Calculated properties

| Formula | Symmetry | System | Functional | Result |
|---|---|---|---|---|
| HfMn6Sn6 | P6/mmm | - | WC | net magnetization 1.00 μB/atom |
| zinc-blende silicon carbide | - | biaxial ε∥ = +0.5%, (111) plane | Tersoff (force field) | ΔE vs. the undeformed cell 0.948 meV atom⁻¹; mean in-plane stress σ∥ (positive = tensile) 2.985 GPa |